[DFT-PBE] hexagonal GaMg₂Li₃ [P6₃/mmc]: net spin moment = 0.00 μB per atom
[r²SCAN+U] rhombohedral SrFe₂O₇B₂ [R3̄]: net spin moment = 0.00 μB per atom
[DFT-r2SCAN] triclinic Li₆BBiN₂ [P1]: net spin moment = 0.00 μB per atom
[r²SCAN+rVV10] orthorhombic RbSb₂O₃Br [Fmm2]: net spin moment = 0.00 μB per atom
[DFT-r2SCAN] monoclinic PtIrNiFe₂ [Cm]: net spin moment = 1.57 μB per atom
[DFT-PBE] FeCoB4 [P21/m]: net spin moment = 0.10 μB per atom
[DFT-PBE] tetragonal RhOs₄Ta₂TiB₂ [P4/mbm]: net spin moment = 0.00 μB per atom
[r²SCAN+rVV10] rhombohedral Na₂SnO₆H₆ [R3̄]: net spin moment = 0.00 μB per atom